DFT results

At the r²SCAN level, the (11-20) surface of InGaP2 in P3m1 (4.0 Å film) shows an ionization potential (IP) of 5.9 eV.